First-principles data

crystal  symmetry  system  theory  net spin magnetisation per cell [μB]  largest single-site spin moment (m_max) [μB]
Li2CdGeO4  Pmn2_1, no. 31  Ga at the Ge position (Ga_Ge), substituted fraction x = 1/4  DFT-PBEsol  1  0.172